Simulation summary

| compound | symmetry | functional | remark | E$_{form}$ [eV atom⁻¹] | lab value |
|---|---|---|---|---|---|
| V$_6$Mo | R$\bar{3}$ | HSE06 | - | 0.0 | - |
| MgCdSTe | P3m1 | vdW-DF3-opt2 | - | -0.8 | - |
| ScZnAg$_2$ | P4mm | vdW-DF2 | - | -0.2 | - |
| KNaBaSn | F-43m | PBEsol | - | -0.3 | - |
| Ti$_2$W$_2$Ru | I4/mmm | SCAN | doubtful: it includes the strain energy of another functional's geometry | -0.4 | - |
| eta-AuSn$_4$ | Ccce | r2SCAN+D3(BJ)+SOC | - | 0.0 | AuSn4 (phase not stated): formation enthalpy = -9.25 kcal/mol (298.15 K) |
| CdAu2Zn | P4/mmm | MACE-MPA-0 (machine-learned potential) | - | -0.2 | - |
| WMoCo$_2$ | Cmmm | LAK | - | 0.4 | - |
| Ni4AlAs3 | P-6m2 | r2SCAN | - | -0.3 | - |
| Ca$_3$Hf$_3$Sb$_2$P$_4$ | P$\bar{1}$ | PET-MAD-S 1.6 (machine-learned potential) | - | -1.2 | - |
| In$_3$AlN$_3$Sb | Cm | PET-MAD-S 1.6 (machine-learned potential) | - | -0.1 | - |
| InAl$_2$PSb$_2$ | P3m1 | PET-MAD-S 1.6 (machine-learned potential) | - | -0.3 | - |